DFT results

Calculations on Mg2Zn3SSe4 (R3m) with LAK (remark: doubtful: it includes the strain energy of another functional's geometry) yield an E_f of -1.13 eV atom⁻¹.
Experiment gives Ag0.5Au0.5 (alloy, Fm-3m) a formation enthalpy of -0.95 kcal/mol (solid solution). Calculations on AuAg (R-3m) with HSE06 hybrid DFT (remark: doubtful: it includes the strain energy of another functional's geometry) yield an E_f of -0.03 eV atom⁻¹.
Calculations on Ca2MgPt4Ge3 (P-4m2) with MS-B86bl yield an E_f of -0.84 eV atom⁻¹.
Calculations on AuAgSn4 (P4/mmm) with r2SCAN meta-GGA yield an E_f of 0.05 eV atom⁻¹.
With r2SCAN meta-GGA, we obtain for Ta2W7 (P-3m1) an E_f of -0.08 eV atom⁻¹.
With AM05, we obtain for Ag3HfBr7 (Cm) (remark: doubtful: it includes the strain energy of another functional's geometry) an E_f of -0.83 eV atom⁻¹.
With WC, we obtain for CaZrPb2O6 (F-43m) (remark: doubtful: it includes the strain energy of another functional's geometry) an E_f of -2.06 eV atom⁻¹.
Calculations on K2CAs2 (I4/mmm) with PET-MAD-S 1.6 (machine-learned potential) yield an E_f of 0.02 eV atom⁻¹.